Task: estimate the r2SCAN meta-GGA result for an O atom (of a hydroxyl; neighbours Ga at 1.96 Å (which has 5 O), In at 2.40 Å (6 O), In at 2.53 Å (4 O), In at 2.57 Å (6 O); H at 1.026 Å; 1.03 Å from the defect) at interstitial H (charge -1; as a hydroxyl; nearest metals In at 2.3 Å, Ga at 2.5 Å, In at 2.5 Å, Ga at 2.8 Å and Zn at 3.0 Å) in a-InGaZnO4 obtained at a quenching rate of 3 K ps⁻¹ (remark: such values missed their lab check; a learned potential made the glass; metals trap two of the electrons, and in HSE06 such forms are almost never as stable as charge +1).
Answer: ¹⁷O quadrupolar coupling constant C_Q -3.69 MHz and asymmetry parameter of the nuclear quadrupole interaction 0.51

Task: estimate the HSE06 on r2SCAN geometries result for an O atom (neighbours Zn at 1.90 Å (which has 4 O), Zn at 1.91 Å (5 O), In at 2.01 Å (4 O); 1.8 Å from the defect) at an O vacancy holding one H (charge -1; as H on metal; the missing O was bonded to 2 In and 2 Zn; nearest metals Ga at 1.6 Å, In at 1.6 Å, Zn at 2.1 Å, Ga at 3.2 Å and Zn at 3.4 Å) in a-InGaZnO (In:Ga:Zn = 3:1:1) (remark: such values missed their lab check; a learned potential made the glass; it may ionize in a larger cell; metals trap two of the electrons, and in HSE06 such forms are almost never as stable as charge +1).
Answer: ¹⁷O quadrupolar coupling constant C_Q 5.37 MHz and asymmetry parameter of the nuclear quadrupole interaction 0.15

Task: estimate the HSE06 on r2SCAN geometries result for an O atom (bonded to 1 Ga and 2 Zn; 2.64 Å from the defect) at interstitial H (charge +1; as a hydroxyl; nearest metals Zn at 2.4 Å, Zn at 2.5 Å, Zn at 2.7 Å, Ga at 2.9 Å and In at 2.9 Å) in a-InGaZnO (In:Ga:Zn = 1:3:6) (remark: such values missed their lab check; a learned potential made the glass; the sign means little, as η is near 1).
Answer: ¹⁷O quadrupolar coupling constant C_Q 3.14 MHz

Q: What does HSE06 on r2SCAN geometries give for an O atom (bonded to 1 In, 1 Ga and 1 Zn; 3.56 Å from the defect) at an O vacancy holding one H (charge +1; as H on metal; the missing O was bonded to 2 Ga and 1 Zn; nearest metals Ga at 2.0 Å, Ga at 2.0 Å, Zn at 2.9 Å, Ga at 3.2 Å and Ga at 3.3 Å) in a-InGaZnO (In:Ga:Zn = 1:3:2) (remark: such values missed their lab check; a learned potential made the glass)?
A: The ¹⁷O quadrupolar coupling constant C_Q is 4.99 MHz.